Simulation summary

V6MoFe in Pm-3, no. 200, neutral vanadium-on-Mo antisite, 32-atom simulation cell, with respect to the elemental phases by r2SCAN -> formation energy -0.17 eV